Calculated properties

Crystal & Space group & Case & Theory & Remark & Result \\
\hline
amorphous Al$_{0.7}$Si$_{0.3}$O$_{0.37}$N$_{0.86}$ deposited on GaN & - & - & r²SCAN & a learned potential made the glass & gate insulator density ρ$_{ins}$ 2.993 g/cm³; ε$_{∞}$ of the gate dielectric 3.777 \\
NiRh$_{2}$Ir & P4mm & 193Ir Mössbauer spectrum & r²SCAN & - & QS(Ir) 0.74 mm/s; EFG V$_{zz}$ (Ir) 4.78 ×10²¹ V/m²; Ir quadrupolar asymmetry parameter η$_{Q}$ 0.00 \\
ordered Mg$_{0.5}$Cd$_{0.5}$O & R$\bar{3}$m & terbium-on-cadmium substitution, under the most favorable growth conditions for the defect & r²SCAN with HSE06 band edges & further charges may be stable & energy of defect formation with the Fermi level at the gap centre -0.54 eV \\
ordered Ba$_{0.5}$Sr$_{0.5}$In$_{0.5}$Ga$_{0.5}$ & F$\bar{4}$3m & - & r²SCAN & - & ⟨V$_{Bader}$⟩(Ba) 30.0 Å^3; ⟨V$_{Bader}$⟩(Sr) 22.8 Å^3; ⟨V$_{Bader}$⟩(In) 45.2 Å^3; ⟨V$_{Bader}$⟩(Ga) 40.5 Å^3 \\
Ho(CH$_{3}$ON)$_{2}$(HCO$_{2}$)$_{3}$ & C2 & - & r²SCAN & - & √⟨u_a²⟩ of O at 298 K 0.134 Å; rms displacement of O along the b axis at 298 K 0.152 Å; rms displacement of O along c at 298 K 0.137 Å \\
Rb$_{2}$HgSe$_{2}$ & Ibam & - & r²SCAN+rVV10 & - & abs(C$_{Q}$) for Hg 38.6 MHz; highest ν$_{NQR}$(Hg) 20.7 MHz \\
CsTeF$_{6}$ & R$\bar{3}$m & - & r²SCAN & - & volume 19.5 Å³/atom \\
ordered V$_{2}$Ga$_{0.5}$Al$_{0.5}$ & P4/mmm & - & r²SCAN+SOC & - & magnetic anisotropy energy density 0.093 MJ/m³; magnetic anisotropy energy (MAE) 0.012 meV per magnetic atom \\
Ni2IrInB & P4/mmm & - & r²SCAN & - & modulus of rigidity (G) 67.1 GPa; universal anisotropic index 1.9 \\
NiS$_{2}$O$_{6}$F$_{2}$ & P$\bar{3}$ & at a temperature of 300 K & r²SCAN+U+rVV10 & - & a-axis lattice thermal conductivity of a single 100 nm grain 3.4 W m⁻¹ K⁻¹; lattice thermal conductivity along the b axis within a single 100 nm grain 3.4 W m⁻¹ K⁻¹; lattice thermal conductivity along the c axis within a single 100 nm grain 0.87 W m⁻¹ K⁻¹ \\
ZnSb(100) (Pbca)/BaSrTi$_{2}$O$_{6}$(110) (I4mm) [perovskite (100)] heterointerface & - & - & r²SCAN+rVV10 with HSE06 band edges & this method missed its lab check & electron barrier from the substrate into the film -0.64 eV \\
TiIrO$_{4}$ & Cmmm & 193Ir Mössbauer spectrum & r²SCAN & - & QS(Ir) -3.54 mm/s; EFG V$_{zz}$ (Ir) -21.9 ×10²¹ V/m²; Ir quadrupolar asymmetry parameter η$_{Q}$ 0.54 \\
La$_{3}$ONS$_{2}$ & C2/m & carbon-on-oxygen substitution & r²SCAN with HSE06 band edges & - & transition level ε(2-/1+) measured from the VBM 2.31 eV; transition level ε(2-/1+) measured down from the CBM 0.62 eV \\
Ta$_{2}$MoCo$_{9}$ & P4/mmm & - & r²SCAN+SOC & - & orbital moment per Ta atom (M ∥ c) -0.007 μB; orbital moment per Mo atom (M ∥ c) 0.004 μB; tantalum orbital moment m$_{orb}$ for S ∥ a -0.008 μB; molybdenum orbital moment m$_{orb}$ for S ∥ a 0.005 μB \\
Ba5Bi2OTe & P4/mmm & - & HSE06+SOC & - & S (undoped, τ ∝ 1/DOS, 300 K) 161 μV/K; S (undoped, τ ∝ 1/DOS, 600 K) 118 μV/K; S (undoped, τ ∝ 1/DOS, 900 K) 114 μV/K \\
BaPbO$_{3}$ & Imma & holes in the valence band & HSE06+SOC & - & Seebeck coefficient S at T = 600 K and doping concentration 1e+18 cm⁻³ 258 μV/K; Seebeck coefficient S at T = 600 K and doping concentration 1e+19 cm⁻³ 497 μV/K; Seebeck coefficient S at T = 600 K and doping concentration 1e+20 cm⁻³ 312 μV/K; Seebeck coefficient S at T = 600 K and doping concentration 1e+21 cm⁻³ 127 μV/K \\